PBEsol on r²SCAN geometries run on Ga_i in amorphous Zn2SiO4, charge +1, Fermi level at mid-gap, mean over cells' lowest sites (remark: not checked against measurements; a learned potential made the glass) finished: solution energy (against bulk Ga) = -0.96 eV, solution energy (against a free Ga atom) = -4.02 eV
r2SCAN run on cubic ZrC (space group Fm-3m), substitutional titanium on the zirconium site (remark: not checked against measurements) finished: solution energy (against bulk Ti and bulk Zr) = 0.62 eV
RPBE on r²SCAN geometries run on Pd2Si (space group P-62m), Sb on Pd's site, the lowest of the inequivalent sites (remark: not checked against measurements) finished: solution energy (against bulk Sb and bulk Pd) = 1.73 eV
PBEsol on r²SCAN geometries run on an extra Sb atom in hydrogenated amorphous silicon, with 10% H, charge +1, Fermi level at mid-gap, mean over cells' lowest sites (remark: not checked against measurements; a learned potential made the glass; charge or spin leaves the guest in some cells; the glass settled further in some cells; this method may prefer other sites) finished: solution energy (against bulk Sb) = -0.01 eV, solution energy (against a free Sb atom) = -3.10 eV